Calculated properties

substitutional Mo on Ru sites at the RuAl(110)/O-terminated α-quartz SiO₂(0001) coincidence interface, most open Ru site, solute density 1/1.26 nm⁻², coincidence cell 10:6, twist 0°, ε(SiO₂) = 1.1%, -1% by DFT (r2SCAN) (remark: not checked against measurements; an idealized interface, with no sites tried inside the SiO2; the partner has distorted; may not be fully relaxed; the host has moments that may be an artifact; the interface was relaxed in a higher electronic state) -> segregation energy from substitutional solution in the RuAl bulk (negative when the solute is bound) -0.91 eV
substitutional Mn at the Ru site of the Σ5 (210)[001] symmetric tilt grain boundary in CsCl-type RuAl, 1 solute atom per 1.19 nm² by RPBE (remark: not checked against measurements) -> min E_seg vs. substitutional solute in bulk RuAl (E_seg < 0: segregation favored) -0.59 eV
substitutional W on Al sites at the RuAl(110)/TiN(111) interface (Ti-terminated TiN), one solute atom per 1.64 nm², with TiN strained 1.7% and -1.2% to fit a 13:21 surface-cell match at 11.3° rotation by RPBE (remark: not checked against measurements; an idealized interface, with no sites tried inside the TiN) -> min E_seg vs. substitutional solute in bulk RuAl (E_seg < 0: segregation favored) 0.10 eV